First-principles data

Formula & Space group & System & Theory & Result \\
\hline
TiTaVSi6 & P2 & +1% uniaxial strain along [010] & DFT-r2SCAN & longest distance from Ta to its first shell of neighbours 2.722 Å; mean transverse strain -0.149 % \\
VTa₃O₁₀ & Amm2 & (001) in-plane biaxial strain of -0.8% & DFT-r2SCAN & longest distance from Ta to its first shell of neighbours 2.009 Å; strain normal to the (001) plane 0.543 % \\
Ta2O5 & Pmmn & -1.5% biaxial strain in the (100) plane & DFT-PBE & longest distance from Ta to its first shell of neighbours 2.194 Å; strain normal to the (100) plane 1.114 % \\
NbTaO₅ & P2₁/m & (001) in-plane biaxial strain of +2.4% & DFT-PBEsol & longest distance from Ta to its first shell of neighbours 2.119 Å; strain normal to the (001) plane -1.456 % \\
TaBiPb₂O₆ & Amm2 & (001) in-plane biaxial strain of -1.5% & DFT-PBEsol & longest distance from Ta to its first shell of neighbours 1.901 Å; strain normal to the (001) plane 2.781 % \\
Al₄Co₆TiTa & Pmm2 & (001) in-plane biaxial strain of -1% & DFT-PBE & longest distance from Ta to its first shell of neighbours 2.557 Å; strain normal to the (001) plane 0.970 % \\
alumotantite (aluminium tantalate) & - & uniaxial strain ∥ [010]: -2% & DFT-PBEsol & longest distance from Ta to its first shell of neighbours 2.062 Å; mean transverse strain 0.592 % \\